- Hf<sub>0.5</sub>Zr<sub>0.5</sub>O<sub>2</sub> in the antipolar Pbca structure, dual-substituted on the cation sublattice with 12.5% Sc and 12.5% Ta, σ = 0, single SQS configuration, Hf<sub>12</sub>Zr<sub>12</sub>Sc<sub>4</sub>Ta<sub>4</sub>O<sub>64</sub>: DFT-LDA (remark: not checked against measurements) total energy difference with respect to the polar Pca2_1 polymorph -16.8 meV per formula unit
- co-substituted antipolar Pbca-Hf<sub>0.5</sub>Zr<sub>0.5</sub>O<sub>2</sub> with Y at a cation fraction of 6.25% and F at an anion fraction of 3.12%, σ = 0, single SQS configuration, Hf<sub>15</sub>Zr<sub>15</sub>Y<sub>2</sub>O<sub>62</sub>F<sub>2</sub>: HSE06 on r²SCAN+rVV10 geometries (remark: not checked against measurements) total energy difference with respect to the polar Pca2_1 polymorph -8.1 meV per formula unit